DFT-PBEsol run on Mg4Pd3In (P4/mmm), Ag substituting for Mg, 1 in 16 finished: N(E) within ~0.4 eV of E_F = 0.332 states/eV per atom
DFT (LDA) run on TiCuAgF8 (P3m1) finished: N(E) within ~0.4 eV of E_F = 0.619 states/eV per atom, spin polarisation in the vicinity of the Fermi level = -13.07 %, largest local magnetic moment (spin contribution) = 0.155 μ_B
DFT-PBEsol run on CaAg2Sn (Pmmn), Hf substituting for Ca, 1 in 8 finished: N(E) within ~0.4 eV of E_F = 0.279 states/eV per atom
optB88-vdW run on Y2CoZn (Fm-3m) finished: N(E) within ~0.4 eV of E_F = 0.752 states/eV per atom
HSEsol run on Au4In3Sn3 (P3m1) finished: N(E) within ~0.4 eV of E_F = 0.308 states/eV per atom
DFT-r2SCAN run on Nb3Au2 (I4/mmm) finished: N(E) within ~0.4 eV of E_F = 0.612 states/eV per atom
DFT-PBEsol run on ZrPdIn2 (P4/mmm) finished: N(E) within ~0.4 eV of E_F = 0.456 states/eV per atom
DFT-r2SCAN run on Ni2AuSn4 (R-3m), neutral Sn_Ni, periodic cell with 28 atoms finished: N(E) within ~0.4 eV of E_F = 0.354 states/eV per atom
vdW-DF2 run on GaGeSb (P-3m1) finished: N(E) within ~0.4 eV of E_F = 0.189 states/eV per atom
DFT-HSE06 run on Sr6NbO8 (Fm-3m) finished: N(E) within ~0.4 eV of E_F = 0.398 states/eV per atom
DFT (LDA) run on SnSi5C2Ge4 (P1) finished: N(E) within ~0.4 eV of E_F = 0.175 states/eV per atom
DFT-r2SCAN run on TiCo4Ni4 (I4/mmm) (remark: doubtful) finished: N(E) within ~0.4 eV of E_F = 0.925 states/eV per atom, spin polarisation in the vicinity of the Fermi level = -68.30 %, largest local magnetic moment (spin contribution) = 1.704 μ_B
DFT (LDA) run on PdRuF6 (R-3), Cr_Ru, 1-in-4 replacement finished: N(E) within ~0.4 eV of E_F = 0.665 states/eV per atom, spin polarisation in the vicinity of the Fermi level = -12.40 %, total spin moment per cell = 2.049 μ_B, largest local magnetic moment (spin contribution) = 2.021 μ_B
r2SCAN+rVV10 run on Yb4Rh7Sb6 (Im-3m), Co substituting for Rh (6-fold site), 1 in 14 finished: N(E) within ~0.4 eV of E_F = 3.116 states/eV per atom, spin polarisation in the vicinity of the Fermi level = 10.29 %, largest local magnetic moment (spin contribution) = 1.647 μ_B
DFT-r2SCAN run on IrSn (P-3m1), W_Sn, 1-in-18 replacement finished: N(E) within ~0.4 eV of E_F = 0.392 states/eV per atom
rVV10 run on C15 PuPt2, Al_Pt, 1-in-16 replacement finished: N(E) within ~0.4 eV of E_F = 1.943 states/eV per atom, spin polarisation in the vicinity of the Fermi level = 81.36 %, total spin moment per cell = 42.73 μ_B, largest local magnetic moment (spin contribution) = 5.086 μ_B
DFT-HSE06 run on YPt2Ge (P6_3/mmc), neutral Pt_Ge, periodic cell with 32 atoms finished: N(E) within ~0.4 eV of E_F = 0.364 states/eV per atom
DFT-HSE06 run on HfIr5Al4 (P4/mmm) (remark: doubtful) finished: N(E) within ~0.4 eV of E_F = 0.130 states/eV per atom
MVS run on In5Se6 (C2/m), Cl_Se (site 2 of 2), 16.7% Cl doping finished: N(E) within ~0.4 eV of E_F = 0.016 states/eV per atom
DFT-PBEsol run on TiNb15 (Pm-3m), neutral Nb vacancy (site 2 of 4), 32-atom cell finished: N(E) within ~0.4 eV of E_F = 1.301 states/eV per atom
SCAN run on Hg4PoTe3 (Pm-3m) finished: N(E) within ~0.4 eV of E_F = 0.533 states/eV per atom
DFT-HSE06 run on Ti2Mn3Si (P6_3/mmc) finished: N(E) within ~0.4 eV of E_F = 0.622 states/eV per atom
DFT-r2SCAN run on Ti8Ru3Pd (P4/mmm), neutral Ti_Ru (site 2 of 2), periodic cell with 48 atoms finished: N(E) within ~0.4 eV of E_F = 0.894 states/eV per atom
r2SCAN+D3(BJ) run on Nb2W2S5Te3 (P3m1), neutral Te_S (site 5 of 5), periodic cell with 36 atoms finished: N(E) within ~0.4 eV of E_F = 0.435 states/eV per atom
DFT-HSE06 run on Pt7Cu (Fm-3m), Pd_Pt (next to 12 Pt), 1-in-28 replacement finished: N(E) within ~0.4 eV of E_F = 0.845 states/eV per atom
DFT-HSE06 run on Ba2Mg4Sn3Ge (P-4m2) finished: N(E) within ~0.4 eV of E_F = 0.233 states/eV per atom
DFT-PBEsol run on NbW5Mo2 (I4/mmm), neutral Nb_Mo, periodic cell with 32 atoms finished: N(E) within ~0.4 eV of E_F = 0.441 states/eV per atom
OFR2 run on WIr7 (Fm-3m), neutral V_Ir (next to 10 Ir and 2 W), periodic cell with 32 atoms finished: N(E) within ~0.4 eV of E_F = 0.785 states/eV per atom
DFT-HSE06 run on Ti2In5 (P4/mbm) finished: N(E) within ~0.4 eV of E_F = 0.485 states/eV per atom
rev-vdW-DF2 run on Zr6RuTe2 (P31m), Br_Te, 1-in-6 replacement finished: N(E) within ~0.4 eV of E_F = 0.839 states/eV per atom
r2SCAN+D3(BJ) run on HfNbV2C4 (R3m), B_C (site 8 of 8), 12.5% B doping finished: N(E) within ~0.4 eV of E_F = 0.392 states/eV per atom
DFT-r2SCAN run on Sr4PtPd5P6 (Immm), neutral Sr interstitial, 32-atom cell finished: N(E) within ~0.4 eV of E_F = 0.314 states/eV per atom